Computed values

We ran r2SCAN on CaSc2Zn9 in R-3m and found that its Sc quadrupolar coupling magnitude is 4.28 MHz and its maximum scandium nuclear quadrupole resonance (NQR) frequency is 0.917 MHz. We ran r2SCAN on AlVO₄ (aluminium orthovanadate) in C222₁, No. 20 and found that its V quadrupolar coupling magnitude is 0.136 MHz and its maximum vanadium nuclear quadrupole resonance (NQR) frequency is 0.028 MHz. When ZrZn₂Ga in P4/mmm, No. 123 is calculated with r2SCAN, the Zn quadrupolar coupling magnitude is 14.4 MHz, the maximum zinc nuclear quadrupole resonance (NQR) frequency is 4.28 MHz, the principal EFG component Vzz at the Ga site is 9.91 ×10²¹ V/m², the EFG asymmetry (Ga) is 0.00, the Ga quadrupolar coupling magnitude is 41.0 MHz and the maximum gallium nuclear quadrupole resonance (NQR) frequency is 20.5 MHz. When Sb2(SO4)3 in R-3c is calculated with r2SCAN, the S quadrupolar coupling magnitude is 6.58 MHz and the maximum sulfur nuclear quadrupole resonance (NQR) frequency is 3.50 MHz.